Simulation summary

wet-etch step in which aqueous NH2O⁻ breaks the Si(OH)F-Si bond on a Si(100)-like edge of the H-capped Si10 cage, 3 additional explicit water molecules, 1 M etchant, associative mechanism; LC-ωPBE-D3(BJ)/SMD//B3LYP-D4 (remark: this method missed its lab check); ΔGPC relative to isolated reactants (T = 25 °C) -94.2 kJ/mol
cubic diamond (C), substitutional beryllium dopant next to a substitutional aluminum dopant, charge 0, spin 1/2, about Cs symmetry, nucleus: Al with 6 C at 1.87 to 2.22 Å and 1 Be at 1.94 Å, part of the defect, 1.97 Å from the atom with the most spin; PBEsol on HSE06 geometries; Voronoi spin population of the atom 0.048 electrons
gas-phase dissociative ionization e⁻ + Hdmamp → CH2NMe2 + (CH3)2COH⁺ + 2 e⁻, parent molecule: 1-dimethylamino-2-methyl-2-propanol; CCSD(T)//ωB97X-D3(BJ); thermochemical threshold at 0 K 9.51 eV
S transport along the Σ5 (001) twist grain boundary in fcc Ir; r2SCAN (remark: this method missed its lab check); diffusion barrier of the S_IrV_Ir pair along [310] 1.72 eV; diffusion barrier of the S_IrV_Ir pair along [-130] 1.72 eV; S interstitial/interstitialcy migration energy, [310] direction 1.60 eV
hydroxyl-terminated alpha-Al2O3(0001) with 5.1 terminal and 5.1 bridging OH groups per square nanometer, Cl atom (bonded to Al of the surface) of reacted SiMe3Cl (split into C3H9Si (on O) and Cl (on Al)), adsorption density 0.73 nm⁻²; r2SCAN ΔSCF on r2SCAN+rVV10 geometries (remark: not checked against measurements; other products may be lower); Cl 2p3/2 XPS chemical shift from Cl bound to Si in gas-phase chlorotrimethylsilane (TMSCl) -0.29 eV; initial-state part of the Cl 2p3/2 shift (relative to Cl bonded to Si in gaseous SiMe3Cl) 0.59 eV; final-state (screening) part of the Cl 2p3/2 shift (relative to Cl bonded to Si in gaseous SiMe3Cl) -0.88 eV
zinc-blende AlAs (F-43m, cubic), interstitial gold diffusion, path: the lowest for long-range travel, charge +1; PBEsol (remark: a rival form or path lies close; not checked against measurements); minimum eigenvalue of ΔPij = Pij(saddle) − ⟨Pij(ground state)⟩, averaged over orientations, P being the elastic dipole tensor (positive for expansion) -2.0 eV; second-largest eigenvalue of the migration dipole tensor P_sad − ⟨Pgs⟩, ground state averaged over its orientations, positive sign for dilation -1.1 eV; max. principal value of the migration dipole tensor, transition state minus orientational average of the ground state (> 0 for expansion) -1.1 eV
SiBr4 + BCl3 → SiBr3Cl + BBrCl2 ligand-exchange transition state in the gas phase, singlet reaction channel; ωB97X-D3(BJ); imaginary frequency magnitude 70 1/cm; net Hirshfeld charge on the first reactant moiety 0.10 e
bare rutile SnO2(110), ordered monolayer of the carboxylic acid C12H24O2 (R-COOH → RCOO* + H*, R = undecyl, H* on a surface anion), packing density 3.11 molecules/nm², 2 per supercell; rev-vdW-DF2 (remark: this kind of calculation missed its lab check; sensitive to the slab's thickness; such changes were mostly too negative); surface-dipole contribution to the work function change on coating (vacuum-level step, no band bending) -1.74 eV